{"compound": "Ta5BGe3", "space_group": "P63/mcm", "system": "neutral Ta vacancy (17-fold site), 36-atom cell", "method": "HSE03", "density of states within about 0.4 eV of the Fermi energy [states/eV per atom]": 0.354}
{"compound": "GaIn2Zr", "space_group": "P4/mmm, #123", "system": "Ta-on-Zr substitution (Ta_Zr), 1 in 8", "method": "OFR2", "density of states within about 0.4 eV of the Fermi energy [states/eV per atom]": 0.424}
{"compound": "Ti3Ru4Al", "space_group": "Pmmm", "method": "GGA-PBEsol", "density of states within about 0.4 eV of the Fermi energy [states/eV per atom]": 0.413}
{"compound": "MoNbSSe3", "space_group": "Pmm2, #25", "method": "r2SCAN+D3(BJ)", "density of states within about 0.4 eV of the Fermi energy [states/eV per atom]": 0.453}
{"compound": "WMoNbC3", "space_group": "Pm", "method": "MS-B86bl", "density of states within about 0.4 eV of the Fermi energy [states/eV per atom]": 0.454}
{"compound": "As4Ca2CuPt3", "space_group": "C222, #21", "system": "Si-on-As substitution (Si_As) (site 2 of 3), 1 in 12", "method": "HISS", "density of states within about 0.4 eV of the Fermi energy [states/eV per atom]": 0.270}
{"compound": "C3Hf2SiW2", "space_group": "P6_3/mmc, #194", "system": "Nb-on-W substitution (Nb_W), 8.33% Nb", "method": "vdW-DF-cx", "density of states within about 0.4 eV of the Fermi energy [states/eV per atom]": 0.352}
{"compound": "Al9CoMoNb", "space_group": "P312, #149", "system": "Zn-on-Al substitution (Zn_Al) (site 3 of 4), 1 in 27", "method": "r²SCAN", "density of states within about 0.4 eV of the Fermi energy [states/eV per atom]": 0.628}
{"compound": "A15 Cr3Ir", "system": "Sn-on-Ir substitution (Sn_Ir), 1 in 8", "method": "OFR2", "density of states within about 0.4 eV of the Fermi energy [states/eV per atom]": 1.280}
{"compound": "Co3PdTi4", "space_group": "R-3m, #166", "system": "neutral Co on the Pd site (Co_Pd), 32-atom cell", "method": "r²SCAN", "density of states within about 0.4 eV of the Fermi energy [states/eV per atom]": 0.804, "degree of spin polarisation around E_F [%]": 24.70, "net μ_spin per cell [μ_B]": 10.69, "maximum local spin moment [μ_B]": 1.552}
{"compound": "Ba2CaLaTe4", "space_group": "P2/m, #10", "method": "HSE12s", "density of states within about 0.4 eV of the Fermi energy [states/eV per atom]": 0.283, "G_VRH [GPa]": 22.24, "Young's modulus (Voigt–Reuss–Hill average) [GPa]": 56.11, "ν_VRH": 0.261, "polycrystalline P-wave velocity [km/s]": 3.605, "S-wave velocity of the polycrystalline material [km/s]": 2.049}
{"compound": "Ni2SbTe3", "space_group": "P-3m1, #164", "method": "OFR2", "density of states within about 0.4 eV of the Fermi energy [states/eV per atom]": 0.523}
{"compound": "CoGa5Ir6", "space_group": "Immm, #71", "system": "neutral Ga vacancy defect (Vac_Ga) (site 2 of 3), 24-atom cell", "method": "r²SCAN", "density of states within about 0.4 eV of the Fermi energy [states/eV per atom]": 0.395, "degree of spin polarisation around E_F [%]": -13.50, "net μ_spin per cell [μ_B]": 4.472, "maximum local spin moment [μ_B]": 1.942}
{"compound": "TaW3S7Se", "space_group": "Cm", "method": "HISS", "density of states within about 0.4 eV of the Fermi energy [states/eV per atom]": 0.177}
{"compound": "Fe2Hf3Ni", "space_group": "P4/mmm, #123", "method": "OFR2", "density of states within about 0.4 eV of the Fermi energy [states/eV per atom]": 0.750}
{"compound": "ordered Ta0.75Nb0.25W", "space_group": "Pmmm, #47", "method": "r²SCAN", "density of states within about 0.4 eV of the Fermi energy [states/eV per atom]": 0.739}
{"compound": "Ba3Bi4Li4", "space_group": "C2/m, #12", "system": "neutral interstitial Li (Li_i), 33-atom cell", "method": "HSE", "density of states within about 0.4 eV of the Fermi energy [states/eV per atom]": 0.075}
{"compound": "Hf3Si2", "space_group": "P4/mbm, #127", "system": "Pt-on-Si substitution (Pt_Si), 1 in 12", "method": "vdW-DF-cx", "density of states within about 0.4 eV of the Fermi energy [states/eV per atom]": 0.707}
{"compound": "Pd2SbTe3", "space_group": "P-3, #147", "system": "Bi-on-Sb substitution (Bi_Sb), 1 in 6", "method": "r²SCAN", "density of states within about 0.4 eV of the Fermi energy [states/eV per atom]": 0.450}
{"compound": "In2Mg9Sn", "space_group": "P4/mmm, #123", "method": "OFR2", "density of states within about 0.4 eV of the Fermi energy [states/eV per atom]": 0.386}
{"compound": "L12 Pt3Ag", "space_group": "Pm-3m", "system": "Ga substituting for Pt, 8.33% Ga", "method": "r²SCAN", "density of states within about 0.4 eV of the Fermi energy [states/eV per atom]": 0.739}
{"compound": "Al6Cu2IrRu3", "space_group": "P4/mmm, #123", "system": "neutral O interstitial (O_i), 48-atom cell", "method": "r²SCAN", "density of states within about 0.4 eV of the Fermi energy [states/eV per atom]": 0.454}
{"compound": "AlCu2Ti", "space_group": "P4mm, #99", "system": "Hf-on-Ti substitution (Hf_Ti) (site 2 of 3), 1 in 12", "method": "LDA", "density of states within about 0.4 eV of the Fermi energy [states/eV per atom]": 0.469}
{"compound": "AgAu6Zr", "space_group": "C2/m, #12", "system": "neutral Ag vacancy defect (Vac_Ag), 32-atom cell", "method": "GGA-PBEsol", "density of states within about 0.4 eV of the Fermi energy [states/eV per atom]": 0.428}
{"compound": "ZrTa5NiGe2", "space_group": "Amm2", "method": "r²SCAN", "density of states within about 0.4 eV of the Fermi energy [states/eV per atom]": 0.427, "formation energy referenced to the P-62m phases of Zr6NiGe2 and Ta6NiGe2 [meV atom⁻¹]": 37.3}
{"compound": "Cu4NiZr", "space_group": "F-43m, #216", "system": "vanadium-on-Zr substitution, 25% V", "method": "r²SCAN", "density of states within about 0.4 eV of the Fermi energy [states/eV per atom]": 0.521}
{"compound": "CoGe2Si2W", "space_group": "P4/mmm, #123", "system": "Ga-on-Si substitution (Ga_Si), 25% Ga", "method": "HSEsol+SOC", "density of states within about 0.4 eV of the Fermi energy [states/eV per atom]": 0.152}
{"compound": "NbTa5W", "space_group": "Cm, #8", "method": "r²SCAN", "density of states within about 0.4 eV of the Fermi energy [states/eV per atom]": 1.107, "formation energy referenced to the C2/m phases of WNb6 and WTa6 [meV atom⁻¹]": -4.115}
{"compound": "Mo2Se8VW", "space_group": "Pmm2, #25", "system": "neutral W on the Se site (W_Se) (next to 2 Mo and 1 V), 24-atom cell", "method": "r²SCAN", "density of states within about 0.4 eV of the Fermi energy [states/eV per atom]": 0.070}
{"compound": "Al2La3O9Ti", "space_group": "Cmmm, #65", "method": "r²SCAN", "density of states within about 0.4 eV of the Fermi energy [states/eV per atom]": 0.188, "degree of spin polarisation around E_F [%]": 58.13, "maximum local spin moment [μ_B]": 0.585}
{"compound": "AlRu2W", "space_group": "Fm-3m, #225", "method": "GGA-PBEsol", "density of states within about 0.4 eV of the Fermi energy [states/eV per atom]": 1.017}
{"compound": "Fe4LaO12Sr3", "space_group": "Im-3m, #229", "system": "neutral Sr vacancy defect (Vac_Sr), 40-atom cell", "method": "mBEEF", "density of states within about 0.4 eV of the Fermi energy [states/eV per atom]": 0.178, "maximum local spin moment [μ_B]": 3.352}